DFT results

porous organosilicate glass (SiCOH) with two methyl groups to three Si (modelled as Si27C18O45H54), reaction Si-CH3 + H2O → Si-OH + CH4 of one molecule with one Si-CH3 bond, at one 1.83 Å bond picked for a low transition state, with the attacked Si bonded to 3 O and 1 C, and the leaving C to 3 H and 1 Si at angles of 110°, 110° and 112° to the bond by r²SCAN+rVV10 (remark: the glass is a bond-switching model) -> computed gap of the cell at Γ (before the molecule comes) 6.33 eV, computed gap of the cell at Γ (with the molecule beside it, before it reacts) 6.11 eV, computed gap of the cell at Γ (at the transition state) 5.78 eV, computed gap of the cell at Γ (in the product) 6.31 eV